- initially clean amorphous InGaZnO₄ after adsorption of 0.9 HBr/nm², 1.16 nm² surface cell: rev-vdW-DF2//r2SCAN+rVV10 (remark: one patch of a glass that a learned potential made) vacuum-level shift ΔE_vac from the unmodified surface, with the slab-interior potential as reference -0.13 eV
- AlN(10-10), with one OH on each top Al and one H on each top N, after adsorbing 6.5 HCl per nm², 0.93 nm² cell: r2SCAN+rVV10 (remark: a rebuilt layer, which a real surface needn't reach; the starting surface has a lower form) vacuum-level shift ΔE_vac from the unmodified surface, with the slab-interior potential as reference 0.73 eV
- reorganized amorphous SiO₂ surface with fluorine after HF adsorption to a coverage of 5.5 nm⁻², 1.45 nm² surface cell: r2SCAN+rVV10 (remark: a rebuilt layer, which a real surface needn't reach; one patch of a glass that a learned potential made) vacuum-level shift ΔE_vac from the unmodified surface, with the slab-interior potential as reference -0.19 eV
- initially bare β-Si₃N₄(101̄0) surface after substitution of 3 F for each of 3.0 N atoms per nm², 1.32 nm² surface cell: HSE06//r2SCAN+rVV10 (remark: a rebuilt layer, which a real surface needn't reach) vacuum-level shift ΔE_vac from the unmodified surface, with the slab-interior potential as reference 0.85 eV